Calculated properties

At the r2SCAN level, iridium dioxide (IrO2) (space group Pa-3, #205) (remark: metallic, and in good metals electrons carry most of the heat) shows an electronic thermal conductivity from the Wiedemann–Franz law at 300 K of 40 W/m·K, a bulk-to-shear modulus ratio of 2.03, a longitudinal sound velocity of 6.46 km/s, a transverse elastic wave velocity v_t of 3.52 km/s, a v_m of 3.93 km/s, a θ_D of 548 K and a lower limit of lattice thermal conductivity of 1.7 W/m·K. According to r2SCAN, Ti6N (space group P-31m, #162) (remark: metallic, and in good metals electrons carry most of the heat) has an electronic thermal conductivity from the Wiedemann–Franz law at 300 K of 7.4 W/m·K, a bulk-to-shear modulus ratio of 1.81, a longitudinal sound velocity of 7.24 km/s, a transverse elastic wave velocity v_t of 4.08 km/s, a v_m of 4.54 km/s, a θ_D of 544 K and a lower limit of lattice thermal conductivity of 1.4 W/m·K. According to r2SCAN, Ag2Sr3 (space group R-3, #148) (remark: metallic, and in good metals electrons carry most of the heat) has an electronic thermal conductivity from the Wiedemann–Franz law at 300 K of 18 W/m·K, a bulk-to-shear modulus ratio of 2.24, a longitudinal sound velocity of 2.84 km/s, a transverse elastic wave velocity v_t of 1.50 km/s, a v_m of 1.68 km/s, a θ_D of 152 K and a lower limit of lattice thermal conductivity of 0.30 W/m·K. At the r2SCAN level, Zr2S (space group P-3m1, #164) (remark: metallic, and in good metals electrons carry most of the heat) shows an electronic thermal conductivity from the Wiedemann–Franz law at 300 K of 24 W/m·K, a bulk-to-shear modulus ratio of 2.39, a longitudinal sound velocity of 5.82 km/s, a transverse elastic wave velocity v_t of 3.02 km/s, a v_m of 3.38 km/s, a θ_D of 368 K and a lower limit of lattice thermal conductivity of 0.89 W/m·K. According to r2SCAN, PdNiSi2 (space group P21/m, #11) (remark: metallic, and in good metals electrons carry most of the heat) has an electronic thermal conductivity from the Wiedemann–Franz law at 300 K of 47 W/m·K, a bulk-to-shear modulus ratio of 2.37, a longitudinal sound velocity of 6.27 km/s, a transverse elastic wave velocity v_t of 3.26 km/s, a v_m of 3.64 km/s, a θ_D of 457 K and a lower limit of lattice thermal conductivity of 1.3 W/m·K. According to r2SCAN, EuC6 (space group P63/mmc, #194) (remark: metallic, and in good metals electrons carry most of the heat) has a κ_e at 300 K (Wiedemann–Franz, PBEsol) of 20 W/m·K, a bulk-to-shear modulus ratio of 1.48, a longitudinal sound velocity of 7.95 km/s, a transverse elastic wave velocity v_t of 4.74 km/s, a v_m of 5.24 km/s, a θ_D of 702 K and a lower limit of lattice thermal conductivity of 2.0 W/m·K. According to r2SCAN, Hf3MgN4 (space group Pm-3m, #221) (remark: metallic, and in good metals electrons carry most of the heat) has an electronic thermal conductivity from the Wiedemann–Franz law at 300 K of 45 W/m·K, a bulk-to-shear modulus ratio of 1.36, a longitudinal sound velocity of 6.74 km/s, a transverse elastic wave velocity v_t of 4.11 km/s, a v_m of 4.53 km/s, a θ_D of 602 K and a lower limit of lattice thermal conductivity of 1.7 W/m·K. According to r2SCAN, Nb4Co4Si7 (space group I4/mmm) (remark: metallic, and in good metals electrons carry most of the heat) has an electronic thermal conductivity from the Wiedemann–Franz law at 300 K of 11 W/m·K, a bulk-to-shear modulus ratio of 1.63, a longitudinal sound velocity of 7.73 km/s, a transverse elastic wave velocity v_t of 4.49 km/s, a v_m of 4.98 km/s, a θ_D of 633 K and a lower limit of lattice thermal conductivity of 1.7 W/m·K.